LAK on r2SCAN geometries run on a-InGaZnO4 obtained at a quenching rate of 270 K ps⁻¹, Zn atom (bonded to 5 O; 2.87 Å from the defect) at an O vacancy holding two H (charge 0; as two H on metals; the missing O was bonded to 2 Ga and 1 Zn; nearest metals Zn at 1.8 Å, Ga at 2.0 Å, Ga at 2.2 Å, In at 3.6 Å and Zn at 3.7 Å) (remark: such values missed their lab check; a learned potential made the glass; includes a lasting rearrangement of the glass) finished: nuclear quadrupole coupling constant C_Q of ⁶⁷Zn = 15.8 MHz